individual molybdenum adatom on a two-monolayer pseudomorphic palladium film on Cu(100) by r²SCAN+rVV10 (remark: a lower site may have been missed; the adatom is partly embedded, or the surface buckles under it; probably depends on the cell's size; functionals disagree on its spin; the added element's arrangement is assumed) → energy change on exchange with a surface atom -1.900 eV